DFT results

| compound | system | functional | remark | Co 2p3/2 binding energy (referenced to the Fermi level, calibrated to one measured line) [eV] |
|---|---|---|---|---|
| bare Co(0001) | surface Co atom (bonded to 9 Co, and to W of the adsorbate; level with the adsorbate-free surface's top heavy atom) beside the adsorbed product of the step WF5* → WF4* + F* (earlier: WF6 dissociates at its bond to F), coverage 1.19 per nm² | PBEsol ΔSCF on r2SCAN+rVV10 geometries | its lab check passed, but had no case like this; its calibration, in a metal, may not carry over; the product may have lower forms; about the mean of a spin-split line | 778.75 |